1. gas-phase electron-impact dissociative ionization e + CHFClI → CHFCl⁺ + I + 2e: CCSD(T)//ωB97X-D3(BJ) reaction threshold energy from thermochemistry at 0 K 10.45 eV
2. Ti atom at an interstitial site inside a suspended 1T-HfS₂ monolayer: HSE06 (remark: the same atoms are lower as another defect; such values missed their lab check) (1+/2+) CTL above the VBM 1.25 eV, (1+/2+) CTL below the CBM 0.93 eV, (+2/+1) transition level referenced to vacuum -5.81 eV, (0/1+) CTL above the VBM 1.87 eV, (0/1+) CTL below the CBM 0.31 eV, (+1/0) transition level referenced to vacuum -5.19 eV
3. VOCl₂⁻ formation by electron attachment to gas-phase VOCl₃ with loss of a neutral chlorine atom: B2GP-PLYP-D3(BJ)//ωB97X-D3(BJ) (remark: not checked against measurements) reaction threshold energy from thermochemistry at 0 K 1.24 eV
4. diamond cubic Si (Fd-3m), Re on Si's site, in its lowest form at each charge: DD-r2SCAN principal value of the isotropic elastic dipole tensor, P, for q = -1 and EF = E_VBM (positive = expansive) 0.4 eV
5. gas-phase fragmentation of S₂Cl₂ into two identical SCl units, parent molecule: disulfur dichloride: ωB97M-V//ωB97X-D3(BJ) (remark: not checked against measurements) BDE(0 K) 2.62 eV
6. Ir(CH2CHCH2)3 adsorbed on Ir(111): r2SCAN+rVV10//rev-vdW-DF2 (remark: the same calculation in rev-vdW-DF2 missed its lab check on binding energies) adsorption free energy in the harmonic approximation at 200 °C and 10 Pa -0.37 eV, adsorption free energy in the harmonic approximation at 300 °C and 10 Pa -0.09 eV, adsorption free energy in the harmonic approximation at 400 °C and 10 Pa 0.19 eV
7. bare W(110), reaction Mo(NtBu)2(NMe2)2 → Mo(NtBu)2(NMe2)* + NMe2* (Mo(NtBu)2(NMe2)2 = bis(tert-butylimido)bis(dimethylamido)molybdenum) at a full inhibitor layer of 3-hexyne (bound by hexyne → C6H9* + ½ H2; 3.4 per nm²), less one molecule per cell,, 1.48 nm² cell, gas at 10 Pa: transition-state theory on optB88-vdW//r2SCAN+rVV10 (remark: not checked against measurements; a higher saddle may lie on the way; a product has no bond to the surface, and might desorb; other bonds change too; the inhibitors move aside, over an unknown barrier; with estimated vibrations) log10 of the rate constant of the reverse reaction in s⁻¹ at 250 °C -15.9
8. formation of [Ag(C₂O₄)(H₂O)₂]⁻ from [Ag(H₂O)₅]⁺ and C₂O₄²⁻ in aqueous solution with release of 3 H₂O, ligand, in any protonation state: oxalate: ωB97M-V/C-PCM//B3LYP-D4 with no outer waters (remark: the same calculation in ωB97M-V/SMD missed its lab check; a structure keeps a stray imaginary mode) log10 of the stability constant at 25 °C 8.9
9. clean (001) surface of C54-type TiSi₂, reaction [C4H9S]* + Hf(NMe2)4 → NMe2* + [C4H9S]Hf(NMe2)3 (Hf(NMe2)4 = tetrakis(dimethylamido)hafnium) at a full inhibitor layer of butanethiol (bound by BuSH → C4H9S* + H*; 5.1 per nm²), 1.57 nm² cell, gas at 10 Pa: transition-state theory on rev-vdW-DF2//r2SCAN+rVV10 (remark: not checked against measurements; from a constrained structure, not a true saddle; the final products' energy is unknown; the slab has a lower form; with estimated vibrations) log₁₀ of the net reaction rate per surface site (s⁻¹) at 150 °C, side reactions ignored -58.3, log₁₀ of the net reaction rate per surface site (s⁻¹) at 250 °C, side reactions ignored -48.5, log₁₀ of the net reaction rate per surface site (s⁻¹) at 350 °C, side reactions ignored -41.9
10. gas-phase reaction CH3NHCH2CH2N(CH3)CH3 → CH3N(CH3)CHCH2 + CH3NH2: optB88-vdW//PBE0-D3(BJ) (remark: not checked against measurements) ΔH_rxn at 298 K 32.2 kJ/mol
11. ScBr₃ (R3̄): rev-vdW-DF2 (remark: not checked against measurements; has imaginary modes) formation enthalpy (from solid Sc and Br₂ gas) -2.00 eV atom⁻¹
12. bare NiSi(010), in the setting Pnma, whose b is the shortest axis, C atom (bonded to H and 2 C, and to Si of the surface) of intact adsorbed pyridine, coverage 0.89 per nm²: RPBE ΔSCF on r2SCAN+rVV10 geometries (remark: not checked against measurements; the thin slab distorts; the surface is metastable, as it has a lower form) core-level C 1s binding-energy shift (relative to C bonded to H and 2 C in gaseous pyridine, 1.39 and 1.39 Å from its heavy neighbours, after adding the adsorbate-free surface's work function) -1.33 eV
13. Re(O)H⁻ formation by electron attachment to gas-phase ReO₂H with loss of a neutral oxygen atom: CCSD(T)//ωB97X-D3(BJ) (remark: not checked against measurements; a ground state's spin is unsure) reaction threshold energy from thermochemistry at 0 K 5.46 eV
14. β-Si₃N₄(0001) slab carrying 6.0 OH and 6.0 NH surface groups per nm², reaction O-H* + MoCl5 → O-MoCl4* + HCl at a full inhibitor layer of (dimethylamino)trimethylsilane (bound by SiMe3(NMe2) + H* → SiC3H9* + C2H7N; 2.0 per nm²), less one molecule per cell,, 1.50 nm² cell: r2SCAN+rVV10 (remark: not checked against measurements; from a constrained structure, not a true saddle; the slab has a lower form) ΔETS (vs. separated reactants) -0.21 eV, barrier height measured from the adsorbed state 1.16 eV, ΔE‡ shift of the TS level by the inhibitor (inhibited − uninhibited, best site on each) -0.25 eV
15. bare Mo(110), reaction SiMe2(C2H4CF3)(NMe2) → C7H15F3NSi* + H* (by C-H scission; SiMe2(C2H4CF3)(NMe2) = (dimethylamino)dimethyl(3,3,3-trifluoropropyl)silane), 1.12 nm² cell, gas at 10 Pa: transition-state theory on r2SCAN+rVV10 (remark: this method missed its lab check on sticking probabilities; assumes that the H is carried off) log₁₀ of the net reaction rate per surface site (s⁻¹) at 150 °C, side reactions ignored 4.3, log₁₀ of the net reaction rate per surface site (s⁻¹) at 250 °C, side reactions ignored 4.2, log₁₀ of the net reaction rate per surface site (s⁻¹) at 350 °C, side reactions ignored 4.2, log₁₀ of the net reaction rate per surface site (s⁻¹) at 450 °C, side reactions ignored 4.0
16. A-La₂O₃, In substitutional on La next to a vacancy on the La sublattice, in the lowest form on its migration path: HSE06 (remark: a rival form or path lies close; not checked against measurements) defect relaxation volume in charge state -3 at EF = E_VBM 6.7 Å³, relaxation volume of the defect with charge -3, electron chemical potential at the CBM 4.2 Å³
17. gas-phase silylation reaction MoO₂Cl₂ + SiHCl₃ → MoO₂(SiCl₃)Cl + HCl: r2SCAN-D4//ωB97X-D3(BJ) (remark: not checked against measurements) ΔH‡(298 K) relative to separated reactants on the singlet surface 163.9 kJ/mol
18. Al₃Sc (Pm3̄m), scandium-on-aluminum-site plus aluminum monovacancy pair: RPBE + transition-state theory with r2SCAN vibrations (remark: the same calculation in r2SCAN missed its lab check on diffusion in compounds) log10 of the defect diffusion coefficient in cm²/s at 300 °C -11.6
19. gas-phase dissociative ionization e⁻ + B(iPr)Cl2 → B(iPr)Cl + Cl⁺ + 2 e⁻: r2SCAN-D4//ωB97X-D3(BJ) (remark: not checked against measurements) reaction threshold energy from thermochemistry at 0 K 18.12 eV
20. amorphous SiO₂ with 4.1 OH/nm², reaction O-H* + Hf(OtBu)4 → O-Hf(OtBu)3* + tBuOH (Hf(OtBu)4 = tetrakis(tert-butoxo)hafnium) at a full inhibitor layer of butylphosphonic acid (bound by BuPO3H2 + OH* → PC4H10O3* + H2O; 3.4 per nm²), 1.45 nm² cell: r2SCAN+rVV10 (remark: not checked against measurements; crowded by its periodic images; from a constrained structure, not a true saddle; one patch of a glass that a learned potential made; other bonds change too; the slab has a lower form) barrier height measured from the adsorbed state 6.87 eV
21. PF₃ adsorbate on the Al/Ni-terminated NiAl(110) facet: RPBE//rev-vdW-DF2 (remark: the same calculation in rev-vdW-DF2 missed its lab check on binding energies) adsorption free energy in the harmonic approximation at 200 °C and 10 Pa 0.77 eV, adsorption free energy in the harmonic approximation at 300 °C and 10 Pa 1.01 eV, adsorption free energy in the harmonic approximation at 400 °C and 10 Pa 1.26 eV
22. GaAs, Nb substitutional on Ga, neutral, 2 unpaired electrons, 1e20 defects/cm³: r2SCAN + T-matrix and Boltzmann transport (remark: this method missed its lab check; leaves out scattering by the defect's spin or reorientation) mean phonon-defect scattering rate at 0.5 THz (force-constant perturbation only) 0.026 ns⁻¹, mean phonon-defect scattering rate at 1 THz (force-constant perturbation only) 0.52 ns⁻¹, mean phonon-defect scattering rate at 1.5 THz (force-constant perturbation only) 4.1 ns⁻¹, mean phonon-defect scattering rate at 2 THz (force-constant perturbation only) 28 ns⁻¹, mean phonon-defect scattering rate at 3 THz (force-constant perturbation only) 22 ns⁻¹, mean phonon-defect scattering rate at 4 THz (force-constant perturbation only) 2.3 ns⁻¹
23. HfSiO₄ (I4₁/amd), B substitutional on Si next to a vacancy on the O sublattice, in its lowest form at each charge: HSEsol (remark: not checked against measurements) defect relaxation volume in charge state +1 at EF = E_VBM -4.8 Å³, relaxation volume of the defect with charge +1, electron chemical potential at the CBM -1.2 Å³, strain derivative of the defect formation energy, dE_f/dε, for biaxial tension in the (001) plane, q = +1, EF at the VBM 42 meV/%, lowest slope of formation energy vs. tensile strain among defect orientations, uniaxial stress along [100], charge +1, Fermi level at the valence band maximum -36 meV/%, max. dE_f/dε over orientations (uniaxial stress ∥ [100], tensile ε > 0, q = +1, EF = E_VBM) 75 meV/%
24. an interstitial O2 molecule in amorphous In-Zn oxide (In:Zn = 1:5), at a site beside a void where it rests at charge 0 as a triplet O2 molecule, with O bonded to no metal, and O bonded to Zn at 2.34 Å: r2SCAN (remark: a learned potential made the glass; not checked against measurements, and a related check on crystals missed; one site in one model; includes a lasting rearrangement of the glass) (2-/0) CTL below the CBM 0.14 eV, (1-/0) CTL below the CBM 0.82 eV, (2-/1-) CTL below the CBM -0.55 eV